First-principles data

According to ωB97M-V//ωB97X-D3(BJ), the dissociation of Pt(CO)2(NH3)⁺ into Pt(CO)2 and NH3⁺ in the gas phase (remark: not checked against measurements) has a fragmentation energy at 0 K of 3.27 eV.
At the a mean-field microkinetic model on r2SCAN+rVV10//rev-vdW-DF2 (worse than guessing on published processes) level, Mo deposition on an Mo(110) substrate by thermal ALD with sequential exposures to MoOCl3 and then B2H6 (doses: 10 Pa for 2 s then 100 Pa for 10 s, with 5 s purges) (remark: this model missed its lab check; no growth of Mo, with solid MoB2 favoured; that may be false, as this functional puts deposition too far uphill; not yet steady) shows a net GPC (Mo, 100 °C) of 0.014 atoms/nm².